crystal & space group & method & result \\
\hline
Sc-Cu-Al compound ScCu$_6$Al & Pm$\bar{3}$ & DFT-r2SCAN & mean Bader effective charge Q$_B$ of Sc 1.50 e; mean Bader effective charge Q$_B$ of Cu -0.50 e; mean Bader effective charge Q$_B$ of Al 1.49 e \\
C8H16N4S2 & C2/c & r2SCAN+rVV10 shifted to the HSE06 gap & refractive index (589 nm, 31° from c) 1.66; real part of the refractive index at 589 nm with the electric field 17° off the a axis 1.80; refractive index at 589 nm for light polarized along b 1.98 \\
magnesium copper phosphide (Mg$_3$Cu$_4$P$_4$) & Immm & DFT-r2SCAN & real part of the relative permittivity at 633 nm 15; imaginary relative permittivity (2nk) at 633 nm 7.0 \\
La3MgPd12 & P4/mmm & DFT-r2SCAN & bulk resistivity times mean free path along the axis where the product is largest 33.7 ×10⁻¹⁶ Ω m² \\